Computed values

r²SCAN+rVV10//rev-vdW-DF2 gives SiH3 on TaSi2(10-12) with Si termination and an Cl precoverage of 9.2 per nm² (cell cross-section 1.53 nm^2) (remark: the same calculation in rev-vdW-DF2 missed its lab check on clean surfaces; the surface itself rearranges; the layer rearranges into a higher form than its reference, and a lower one may exist; may include a further rebuilding of the surface; the layer is metastable) an E_f (vs. SiH4(g), H2(g)) of 0.62 eV and a ΔΔE_ads vs. clean surface (positive = weaker binding) of 1.60 eV.
RPBE gives AlB2-type NbB2 (remark: not checked against measurements) a Sharvin conductance per unit area through the (0001) plane of 1.24 ×10¹⁵ S/m², a Sharvin conductance per unit area through the (10-10) plane of 1.22 ×10¹⁵ S/m², a Sharvin conductance per unit area through the (11-20) plane of 1.23 ×10¹⁵ S/m², a Sharvin conductance per unit area through the (10-11) plane of 1.22 ×10¹⁵ S/m² and an average Sharvin conductance per unit area over all plane orientations of 1.22 ×10¹⁵ S/m².
rev-vdW-DF2 predicts that MoO2 adsorbed on the Mo/N-terminated (001) surface of β-Mo2N (remark: this method missed its lab check) has an Ead (negative = bound) of -6.32 eV and a formation energy relative to Mo(s), H2O(g) and H2(g) of -2.05 eV.
ωB97M-V/C-PCM//B3LYP-D4 gives acid hydrolysis of the Si–N bond in the silicon nitride cluster model Si(OH)2F-NHSiH3 by H3O⁺ in aqueous solution (1 M etchant, 3 more waters treated explicitly, associative channel) (remark: this method missed its lab check) a complexation free energy at 25 °C (reactant complex minus separated reactants) of 31.2 kJ/mol, a Gibbs free energy of the first transition state (Si-O bond formation) relative to the separated reactants at 25 °C of 37.4 kJ/mol, a Gibbs energy change from the separated reactants to the first intermediate (adduct) at 25 °C of 19.0 kJ/mol, a relative free energy of the second transition structure (H transfer) at 25 °C, with the sum of the isolated reactants set to zero of 25.2 kJ/mol, a ΔG(IM2) relative to isolated reactants (adduct, T = 25 °C) of 27.1 kJ/mol and a Gibbs free energy of TS3 (Si-N bond cleavage) relative to the separated reactants at 25 °C of 36.8 kJ/mol.
HSE06 on r²SCAN geometries gives a Ga atom (bonded to 5 O at 1.90 to 1.99 Å) (the lower in coupling of 2 such) in amorphous Ga-Zn mixed oxide with a molar Ga-to-Zn ratio of 5:1 (no defects, quench #2) (remark: such values missed their lab check; a learned potential made the glass) a nuclear quadrupole coupling constant C_Q of ⁷¹Ga of -14.7 MHz.
r²SCAN+rVV10 predicts that wurtzite-type GaN with zinc substituted on 16.7% and germanium on 16.7% of the cation sites (zero external stress, random alloy modelled by one Ga32Zn8Ge8N48 SQS) has a cell volume normalised by the number of cation sites of 22.70 Å3, a lattice constant ratio (c/a) of 1.630 and a ⟨u⟩ of 0.3762.
r²SCAN-D4//ωB97X-D3(BJ) predicts that the gas-phase dissociative electron attachment e⁻ + Al(nBu)Cl2 → Al(nBu)Cl + Cl⁻ (remark: not checked against measurements) has a thermochemical threshold at 0 K of 1.47 eV.
r²SCAN+rVV10 gives the etch step (*Si)3Si• + CCl4(g) → (*Si)3SiCl + CCl3(g) (the dangling bond taking Cl from CCl4) on H-covered Si(111) with one adatom bound to each topmost Si (supercell cross-section 1.15 nm²) (remark: not checked against measurements) an adsorption energy E_ads before reaction (negative = exothermic) of -0.38 eV, an energy of reaction for infinitely separated reactants and products of -1.48 eV, a relative energy of the adsorbed product state (separated reactants = 0) of -1.74 eV and a desorption energy of the gas-phase product of 0.26 eV.
LDA gives defect pyrochlore BiAlO3 (cell relaxed at zero pressure) (remark: not checked against measurements; the defect-pyrochlore cell's phonons weren't tested) an energy relative to perovskite of 647.7 meV per formula unit.
rev-vdW-DF2 predicts that an ordered monolayer of the thiol C4H10S (R-SH → RS* + ½ H2, R = butyl) on bare Cu(100) (3.94 molecules per nm², 1 per cell) (remark: this kind of calculation missed its lab check; without the metal adatoms that real thiolates bind) has a monolayer thickness (top atom of the uncoated surface to top atom of the molecules, excluding H) of 5.5 angstrom.
optB88-vdW//r²SCAN+rVV10 predicts that the reaction [C8H20NSi]* + HfCp(NMe2)3 → NMe2* + [C8H20NSi]Hf(C5H5)(NMe2)2* (HfCp(NMe2)3 = (cyclopentadienyl)tris(dimethylamido)hafnium) at a full inhibitor layer of butyl(dimethylamino)dimethylsilane (bound by SiMe2(nBu)(NMe2) → SiC8H20N* + ½ H2; 2.0 per nm²), less one molecule per cell, on bare (110) face of tungsten (simulation cell cross-section 1.48 nm²) (remark: not checked against measurements) has an ETS − E(separated reactants) of 1.17 eV, an activation energy from the adsorbed state of 2.34 eV and a reaction energy from the separated reactants to the adsorbed products of -0.50 eV.
r²SCAN on r²SCAN+rVV10 geometries gives a slab model of the monoclinic HfO2 (-111) surface (P21/c, free-standing, 6 cation layers) (unpassivated, 44 Å² cell containing 1 Ba_Hf and 1 oxygen vacancy, dopants in the second cation layer from the surface) (remark: not checked against measurements) a solution energy (taking up rock-salt BaO and giving off monoclinic HfO2) of 1.862 eV per Ba and a doping-induced shift of the dopant-side vacuum level relative to the far-side vacuum level of -0.62 eV.
optB88-vdW//r²SCAN+rVV10 predicts that an inhibitor layer of aniline (bound by aniline + OH* → C6H6N* + H2O) on amorphous MoO3 with an OH density of 4.1 nm⁻², as a model of native Mo oxide (simulation cell cross-section 1.46 nm²) (remark: r2SCAN+rVV10 missed its lab check on layers' densities and losses; one patch of a glass that a learned potential made; this layer may not form) has a saturation coverage, until sites run out or further molecules gain over 0.5 eV less than the first of 2.7 molecules per nm².
r²SCAN + spin-orbit coupling gives Ni2GeP (Pbcm) (r2SCAN structure, axes c < b < a) a resistivity–mean free path product for transport along a, constant-λ approximation of 12.7 ×10⁻¹⁶ Ω m², a ρ₀λ product along b (constant mean free path approximation) of 9.43 ×10⁻¹⁶ Ω m², a ρλ along the c axis at constant λ of 9.75 ×10⁻¹⁶ Ω m² and a ρ0λ from the directionally averaged conductivity in the constant-mean-free-path approximation of 10.4 ×10⁻¹⁶ Ω m².
rev-vdW-DF2 gives an isolated Co atom adsorbed on the bare Ta termination of θ-TaN(0001) (remark: functionals disagree on its spin) a shortest distance to an Ta atom at the most stable adsorption site of 2.43 angstrom, an elevation above the unadsorbed surface's outermost atom at the energetically lowest site of 1.76 angstrom, a Bader charge in the ground-state adsorption site of -0.60 e and a magnitude of the adatom's Hirshfeld magnetic moment (spin only) at the lowest-energy site of 0.00 Bohr magnetons.
ωB97X-D3(BJ) predicts that the complex of Rh(CH3)F5 with Al(CH3)2F formed when RhF6 and Al(CH3)3 exchange ligands in the gas phase (S = 3/2) has an integrated spin density on the atoms of reactant 1 of 2.08.
HISS predicts that a water molecule taken up intact or as two OH groups by an amorphous oxide of indium, gallium and zinc in the atomic ratio 2:1:3 (at a site beside a void where it rests at charge 0 as two hydroxyls, with O bonded to Zn at 2.01 Å, In at 2.18 Å, In at 2.30 Å, and O bonded to Zn at 1.92 Å, In at 2.13 Å) (remark: a learned potential made the glass; not checked against measurements, and a related check on crystals missed; one site in one model) has a dissociation energy ΔE_diss (intact molecule → two hydroxyls) of -0.95 eV.
r2SCAN gives silicon hopping between interstitial positions in zinc-blende GaP (F-43m, #216) (path: the lowest for long-range travel, charge 0) (remark: a rival form or path lies close; not checked against measurements) a lowest principal value of the elastic dipole difference, saddle point minus orientation-averaged ground state (positive = expansive) of -6.6 eV, a middle eigenvalue of ΔP = P_saddle − ⟨P_ground state⟩, with ⟨ ⟩ the average over orientations (positive for lattice expansion) of -2.3 eV and a maximum eigenvalue of the elastic dipole difference P_saddle − ⟨Pgs⟩, with ⟨ ⟩ the average over orientations (positive = expansive) of -0.6 eV.
r²SCAN+rVV10 gives initially bare GaN(10-10), after adsorbing 4.1 HF per nm² (0.99 nm² cell) a number of cleaved back bonds in the supercell of 0.0.
HSE06 on r²SCAN geometries gives the antiphase boundary with (110) as its boundary plane in AlAs (F-43m, #216) (30 Å between successive planar defects, 2% biaxial in-plane compression, following lateral sliding out of the ideal configuration) (remark: not checked against measurements) a calculated band gap reduction of 0.314 eV, a valence band maximum relative to that of the perfect crystal of 0.272 eV, a conduction band minimum relative to that of the pristine bulk of -0.043 eV and a calculated bandgap of the fault-free crystal of 1.802 eV.
ωB97M-V//ωB97X-D3(BJ) predicts that dissociative ionization of gaseous WCl(NH2) into W(NH2) + Cl⁺ + 2 e⁻ by electron impact (remark: not checked against measurements; a ground state's spin is unsure) has a thermochemical threshold at 0 K of 17.49 eV.
r²SCAN with HSE06 band edges gives the nickel interstitial in B4C (Cm, #8) (remark: a lower state may be missing) a zero-phonon transition energy for electron capture by the q = +1 defect of 2.71 eV, a relaxation energy E_rel (electron capture, initial charge +1) of 0.19 eV, an average vibrational quantum for electron capture by a centre of charge +1 of 88 meV, a lower bound on the HR factor for electron capture at charge +1 of 2.2, a classical nonradiative multiphonon (NMP) barrier for electron capture in charge state +1 of 8.40 eV and a PL FWHM (300 K, electron capture, initial charge +1) of 0.31 eV.
r²SCAN+rVV10 predicts that the reaction Mo(MeCp)(CO)2(NO) → O* + C8H7MoNO2* (Mo(MeCp)(CO)2(NO) = dicarbonyl(methylcyclopentadienyl)(nitrosyl)molybdenum) at a full inhibitor layer of (dimethylamino)trimethylsilane (bound by SiMe3(NMe2) → SiC5H14N* + ½ H2; 2.0 per nm²) on bare Mo(110) (1.54 nm² cell) (remark: not checked against measurements; the inhibitors move aside, over an unknown barrier) has a reaction energy from the separated reactants to the adsorbed products of -7.21 eV.
r²SCAN+rVV10//rev-vdW-DF2 predicts that the bond scission of adsorbed NH2 that gives NH* and H* on iridium (211) (remark: not checked against measurements) has a ΔE of reaction with adsorbates at infinite separation of 0.07 eV.